Calculated properties

Q: What does hybrid DFT (HSE06) give for Mg$_2$VO$_3$ [#70]?
A: The volume is 9 Å³ per atom.

Q: What does r2SCAN+U give for KCuMnF$_6$ [#131]?
A: The energy of formation is -2.6 eV per atom.

Q: What does DFT (r2SCAN) give for BaB2C2 [I4/mcm]?
A: The bulk modulus is 127 GPa.

Q: What does r2SCAN+rVV10 give for ZrSnW2N6 [P21/c]?
A: The volume is 13 Å³ per atom.

Task: estimate the DFT (r2SCAN) result for LaGa$_3$O$_6$ [#14].
Answer: density 6.01 g/cm³, energy above competing phases 3 meV/atom and cohesive energy 5.47 eV/atom

Q: What does r2SCAN+rVV10 give for NaScTe$_2$ [#166]?
A: The shear modulus is 24 GPa and the Young's modulus is 59 GPa.

Q: What does DFT (r2SCAN) give for Cs$_2$KAgO(NO$_3$)F [#143] (spin-unpolarized)?
A: The density is 4.10 g/cm³ and the cohesive energy is 3.51 eV/atom.

Task: estimate the DFT (r2SCAN) result for the (211) face of Cs$_2$AuI [#225].
Answer: surface energy 0.2 J/m²

Task: estimate the DFT (r2SCAN) result for the (100) face of Ti$_3$Mn$_2$FeN [#216].
Answer: surface energy 2.7 J/m²

Q: What does PET-MAD, harmonic, on a structure that the potential relaxed and DFT didn't give for Ag$_2$TeO$_2$ [#166]?
A: The lowest optical phonon at Γ (negative if imaginary) by a learned potential is 32 cm⁻¹, the highest phonon at Γ without the LO shift by a learned potential is 699 cm⁻¹, the lowest phonon among the waves that double the cell (negative if imaginary) by a learned potential is -19 cm⁻¹, the most imaginary phonon (negative, or 0 if there is none) by a learned potential is -19 cm⁻¹ and the top of the phonon spectrum by a learned potential is 703 cm⁻¹.

Q: What does r2SCAN+rVV10 give for ZnSi$_2$Bi$_2$ [#14]?
A: The computed band gap is 0.0 eV.

Task: estimate the DFT (r2SCAN) result for Al$_2$RhO$_5$ [#58].
Answer: density 4.16 g/cm³, energy above competing phases 125 meV/atom and cohesive energy 5.65 eV/atom

Q: What does r2SCAN+U, by a search for non-collinear orders give for epsilon-ferric oxide?
A: The net moment with spins free to turn is 0.53 μB per formula unit.

Q: What does the learned potential PET-MAD, at its own relaxed structure and not DFT's give for AuIrO$_4$ [#10]?
A: The volume in a learned potential, at its own relaxed structure is 12.88 Å³ per atom, the formation energy in a learned potential, at its own relaxed structures is -0.421 eV per atom and the energy above rivals in a learned potential, at its own relaxed structures is 111 meV per atom.

Q: What does GW (G0W0@r2SCAN) give for calcium metaborate [#205] (start: r²SCAN)?
A: The computed band gap is 10.2 eV.

Q: What does r2SCAN+rVV10 give for LaGaTe$_3$ [#31]?
A: The computed least direct gap is 1.07 eV.